Simulation summary

| formula | symmetry | system | functional | remark | result | experiment |
|---|---|---|---|---|---|---|
| Ir2GeSi | Pmn21 | - | r2SCAN | - | bulk modulus 201 GPa | - |
| GdSb11As12Te36 | Cm | - | HSE06 | - | theoretical band gap E<sub>g</sub> 0.69 eV | - |
| CsHf2GeTe2 | P63/mmc | face: (0 0 1) | a learned potential, on slabs that it relaxed and DFT didn't | - | average surface energy of the equilibrium crystal shape from slabs relaxed with a machine-learned potential rather than DFT 0.63 J m⁻²; percentage area of the dominant form in the equilibrium habit, from slabs optimised with a machine-learned interatomic potential and not DFT 51 %; equilibrium crystal shape (ECS) flatness (slabs relaxed by ML potential, not DFT) 1.53; Wulff shape elongation (MLIP-relaxed slabs, no DFT relaxation) 1; sphericity of the equilibrium crystal shape from slabs relaxed with a machine-learning potential rather than DFT 0.88; Wulff area fraction of {001} from slabs relaxed with a machine-learned potential and not with DFT 40 % | - |
| TiRhZn intermetallic | P-3m1, No. 164 | - | r2SCAN | - | crystal density 8.30 g cm⁻³; formation energy ΔE<sub>cp</sub> relative to the most competing phases 26 meV/atom; cohesive energy of the solid 4.51 eV atom⁻¹; Fermi-level density of states 0.46 per eV per atom | - |
| Ni4Al3Si | R3 | - | r2SCAN | - | net spin moment 0.00 μB/atom | - |
| MgNbIrZn intermetallic | F-43m, No. 216 | - | HSE06 | - | bulk modulus calculated with the HSE06 hybrid functional 175 GPa; shear modulus (HSE06) 69 GPa; elastic modulus E at the HSE06 level 184 GPa | - |
| Sr<sub>10</sub>PbBi<sub>4</sub>HfO<sub>24</sub> | P-1, No. 2 | Na<sub>Sr</sub> | the study of a defect (r2SCAN, against HSE06's band edges) | - | impurity formation energy for a Fermi level at the center of the band gap 1.06 eV | - |
| NaWSiBP<sub>4</sub> | R3m, No. 160 | - | r2SCAN | - | formation energy from the elements -0.36 eV atom⁻¹ | - |
| Mg<sub>8</sub>Ni<sub>15</sub>RuIn<sub>8</sub> intermetallic | F-43m, No. 216 | - | r2SCAN | - | volume 14.4 Å³/atom | - |
| MgAl6GeP8 | Pm | (012) surface | r2SCAN | - | surface energy σ 0.90 J m⁻² | - |
| Y2RhSe | R-3m | - | r2SCAN | - | crystal density 6.27 g cm⁻³; formation energy ΔE<sub>cp</sub> relative to the most competing phases 85 meV/atom; cohesive energy of the solid 5.43 eV atom⁻¹; Fermi-level density of states 0.58 per eV per atom | - |
| Tl(IO<sub>3</sub>)(SeO<sub>4</sub>) | P-1, No. 2 | - | r2SCAN+rVV10 | - | volume 14.7 Å³/atom | - |
| BaZrTeO<sub>6</sub> | P312, No. 149 | - | r2SCAN | - | formation energy from the elements -2.55 eV atom⁻¹ | - |
| La2Tm3Ru2 | P-1 | (111) surface | r2SCAN | - | work function φ 2.48 eV | - |
| nickel indium nitride (Ni<sub>3</sub>InN) | P6<sub>3</sub>/mmc, No. 194 | - | r2SCAN | - | crystal density 8.71 g cm⁻³; formation energy ΔE<sub>cp</sub> relative to the most competing phases 249 meV/atom; cohesive energy of the solid 4.12 eV atom⁻¹; Fermi-level density of states 0.56 per eV per atom | - |
| calcium scandium oxide (Ca<sub>2</sub>Sc<sub>2</sub>O<sub>5</sub>) | R-3m, No. 166 | - | r2SCAN+rVV10 | - | formation energy ΔE<sub>cp</sub> relative to the most competing phases 137 meV/atom | - |
| Mo2SbAs3Te4 | P3m1 | - | the study of doping limits (r2SCAN+rVV10, against HSE06's band edges) | - | p-type pinning level E<sub>pin</sub> − E<sub>VBM</sub> 0.02 eV; n-type doping limit below the conduction band minimum 0.02 eV | - |
| HgBe4Te5 | C2 | - | r2SCAN | - | volume 24.8 Å³/atom | - |
| BeAl15Hf7VO40 | P1 | - | r2SCAN0 | - | volume 10.9 Å³/atom | - |
| cadmium tin arsenide (CdSn<sub>2</sub>As<sub>2</sub>) | R-3m, No. 166 | (01-12) slab | r2SCAN+rVV10 | - | surface energy σ 0.62 J m⁻² | - |
| Ba<sub>4</sub>Lu<sub>3</sub>HO<sub>7</sub>I<sub>2</sub> | P2<sub>1</sub>, No. 4 | - | r2SCAN | - | crystal density 6.74 g cm⁻³; cohesive energy of the solid 5.66 eV atom⁻¹ | - |
| Na8Ta9N18 | C2/m | - | r2SCAN | the magnetic order is undecided | net spin moment 0.02 μB/atom | - |
| scandium hafnium nitride (Sc<sub>2</sub>Hf<sub>3</sub>N<sub>5</sub>) | I4/mmm, No. 139 | - | r2SCAN | - | formation energy from the elements -2.05 eV atom⁻¹ | - |
| cesium magnesium sulfide (Cs<sub>4</sub>MgS<sub>3</sub>) | P-1, No. 2 | (010) slab | HSE06, as a correction to r2SCAN+rVV10 | about 0.8 eV less on a face of like energy | ionisation energy (IE) of the most stable crystal face calculated with HSE06 3.61 eV; E<sub>vac</sub> − E<sub>C</sub> (HSE06) 0.82 eV | - |
| diopside (CaMgSi<sub>2</sub>O<sub>6</sub>) | C2/c, No. 15 | - | r2SCAN | - | formation energy from the elements -3.20 eV atom⁻¹ | formation enthalpy = -3206.2 kJ/mol, or -3.323 eV/atom (diopside, 298 K) |
| CaNi2O4 | Cmcm | - | r2SCAN | the magnetic order is undecided | net spin moment 0.29 μB/atom | - |
| BeGa<sub>19</sub>Nb<sub>4</sub>PO<sub>40</sub> | P1, No. 1 | - | r2SCAN | - | net spin moment 0.00 μB/atom | - |
| SrPb2NdGaTi3O12 | P1 | Al on Ti's site | the study of a defect (r2SCAN, against HSE06's band edges) | - | ΔH<sub>f</sub> of the defect at E<sub>F</sub> = E<sub>VBM</sub> + E<sub>g</sub>/2 in its most favorable growth limit -0.01 eV | - |
| scandium gold germanide (ScAuGe) | F-43m, No. 216 | (100) slab | r2SCAN | - | surface energy σ 1.30 J m⁻² | - |
| cobalt indium telluride (Co<sub>3</sub>In<sub>6</sub>Te) | I4/mmm, No. 139 | - | r2SCAN | - | formation energy from the elements 0.04 eV atom⁻¹ | - |
| VCo2B4 | Immm | - | r2SCAN | - | crystal density 6.55 g cm⁻³; formation energy ΔE<sub>cp</sub> relative to the most competing phases -4 meV/atom; cohesive energy of the solid 6.07 eV atom⁻¹; Fermi-level density of states 0.30 per eV per atom | - |
| radium hafnium nitride (Ra<sub>3</sub>Hf<sub>8</sub>N<sub>12</sub>) | P321, No. 150 | - | r2SCAN | - | volume 15.2 Å³/atom | - |